At the r²SCAN+U, with HSE06's ε∞ level, Ba2Ni(OH)6 [#14] shows a static dielectric constant of 12.1.

At the r²SCAN, with independent particles level, Tm3GaN [#221] shows a film's extinction coefficient k at 365 nm of 2.61 and a film's refractive index n at 365 nm of 2.00.

In the lab, ZrI2 (α (β-MoTe2 type), P21/m) shows a band gap of 0.1 eV (approximate, electrical). According to HSE06+D3, ZrI2 [#160] has a calculated least direct gap of 1.64 eV, a density of 6.72 g/cm³ and an energy above competing phases of -81 meV/atom.

According to an independent-particle absorption spectrum (r²SCAN, shifted to HSE06's gap), alpha-CsSb [P212121] has a long-wave birefringence by independent particles of 0.566, a spread of the onset of absorption between polarisations of 0.61 eV, a long-wave refractive index by independent particles of 2.69, an electronic permittivity by independent particles of 7.23 and a calculated height of the onset of absorption above the band gap of 0.06 eV.

According to r2SCAN, NiAs-type TiAs [#194] has a shear modulus of 73 GPa and a Young's modulus of 183 GPa.

At the r2SCAN level, a SrIrIn4(101) slab [#51] shows a surface energy of 0.89 J/m2.

At the r2SCAN level, Zn2AlO2N [Cmc21] shows a lattice thermal conductivity along a at 300 K by the Boltzmann equation in r2SCAN of 23.57 W/(m K), a lattice thermal conductivity along b at 300 K by the Boltzmann equation in r2SCAN of 26.60 W/(m K), a lattice thermal conductivity along c at 300 K by the Boltzmann equation in r2SCAN of 26.43 W/(m K), a free path beyond which half of the heat is carried at 300 K by the Boltzmann equation in r2SCAN of 233.9 nm, a mean lattice thermal conductivity with one isotope of each element at 300 K by the Boltzmann equation in r2SCAN of 26.85 W/(m K) and a share of the heat-carrying phonons' scattering that is by four-phonon collisions at 300 K by the Boltzmann equation in r2SCAN of 6.5 %.

According to HSE06, Mg3NiO4 [#166] has a formation energy of -2.47 eV/atom.

At the r2SCAN level, Sc2ZnN [Cmcm] shows a density of 4.67 g/cm³, an energy above competing phases of 56 meV/atom, a cohesive energy of 4.81 eV/atom and a states at Fermi level of 0.44 per eV per atom.

According to r2SCAN, Y3BC3 [#123] has a density of 4.87 g/cm³, an energy above competing phases of 10 meV/atom and a states at Fermi level of 0.16 per eV per atom.

According to r2SCAN, ScIrGe [#62] has a calculated band gap of 0.00 eV.

At the r2SCAN level, a Mn(321) slab [#229] shows a surface energy of 1.72 J/m2.